DFT results

Within r2SCAN+U, monoclinic barium chromium neptunium oxide Ba3CrNp2O9 (Cm) is found to have a formation energy of -3.2 eV/atom.